Simulation summary

zinc-blende cadmium telluride in F-43m, -1.6% uniaxial strain along [110] by PBEsol+D3 → strain energy per atom 1.029 meV/atom, σ_uniaxial (tensile > 0) -0.606 GPa
monoclinic ordered MgSnP1.5As0.5 in C2, +2.25% biaxial strain in the (001) plane, other dimensions held by DFT-PBEsol → strain energy per atom 10.14 meV/atom, avg. in-plane stress (+ = tension) 2.713 GPa
orthorhombic Ti4ZnCoN2 in Amm2, +2.4% biaxial strain in the (010) plane, other dimensions held by PET-OMat-S (machine-learned potential) → strain energy per atom 16.70 meV/atom, avg. in-plane stress (+ = tension) 8.688 GPa
orthorhombic BeZnTe2 in Pmn21, -1.2% uniaxial strain along [001] by DFT-PBEsol → strain energy per atom 0.635 meV/atom, σ_uniaxial (tensile > 0) -0.675 GPa